Computed values

[DFT-PBE] Cu2SSe (space group P-6m2): average DOS within approximately ±0.2 eV of the Fermi level = 0.722 states/eV per atom, Fermi velocity averaged over the Fermi surface = 4.386 10⁵ m/s, single-crystal elastic constant C11 = 116.0 GPa, single-crystal elastic constant C12 = 90.35 GPa, single-crystal elastic constant C13 = 78.56 GPa, single-crystal elastic constant C33 = 119.5 GPa